Calculated properties

r2SCAN ΔSCF run on amorphous HfO2 between TiN(001) electrodes with 5.2 more O per nm², Ti atom (bonded to 5 N at 2.00 to 2.13 Å and 1 F at 2.17 Å; bonded to the added F; 4.1 Å into the electrode from the electrode's other outer plane) at interstitial F (2.3 Å into the electrode from the electrode's outer plane) in a stack (remark: atoms' shifts narrowly missed their lab check; one small model of the interface; the stack has a lower, rebuilt form; includes a wider rearrangement of the stack; atoms move off their sites; a lower structure may be missing) finished: core-level Ti 2p binding-energy shift (relative to the same atom without the defect) = -0.09 eV
LAK ΔSCF on r2SCAN geometries run on TiN(111)/orthorhombic Hf0.5Zr0.5O2/TiN(111) stack with 5.6 additional O atoms per nm², Ti atom (bonded to 2 N at 2.07 to 2.08 Å, 3 O at 2.11 to 2.58 Å and 1 Cl at 2.35 Å; bonded to the added Cl; in the electrode's outer plane that the polarization points towards) at Cl on N's site (0.9 Å into the electrode from the electrode's outer plane that the polarization points towards) in a stack (remark: atoms' shifts narrowly missed their lab check; one small model of the interface; the oxide has a head-to-head domain wall) finished: core-level Ti 2p binding-energy shift (relative to the same atom without the defect) = -0.62 eV
HSE06 ΔSCF on r2SCAN geometries run on molybdenite (MoS2) [P6_3/mmc], pair made of Se substituting for S and Ti substituting for Mo, 2H polytype, at the measured lattice, charge -2, atom: Ti with 5 S at 2.40 Å and 1 Se at 2.52 Å, part of the defect (remark: such values missed their lab check, which had only other elements) finished: core-level Ti 2p binding-energy shift (relative to Ti on Mo's site at charge -2) = -0.04 eV
r2SCAN ΔSCF run on ordered Hf0.5Zr0.5O2 [Pc], pair made of Ti substituting for Hf and Y substituting for Hf, polar orthorhombic phase, Hf and Zr in alternate (001) planes, charge -1, atom: Ti with 7 O at 1.82 to 2.50 Å, part of the defect (remark: such values missed their lab check, which had only other elements) finished: core-level Ti 2p binding-energy shift (relative to Ti on Hf's site at charge 0) = -0.26 eV, initial-state part of the Ti 2p shift (relative to Ti on Hf's site at charge 0) = -0.34 eV, final-state (screening) part of the Ti 2p shift (relative to Ti on Hf's site at charge 0) = 0.08 eV
r2SCAN ΔSCF run on TiN(001)/a-Ta2O5/TiN(001) (+5.2 O/nm²), Ti atom (bonded to 1 O at 1.80 Å and 4 N at 1.98 to 2.28 Å; 2.3 Å from the defect's centre; in the electrode's outer plane) at an N vacancy (in the electrode's outer plane) in a stack (remark: atoms' shifts narrowly missed their lab check; one small model of the interface) finished: core-level Ti 2p binding-energy shift (relative to the same atom without the defect) = -0.28 eV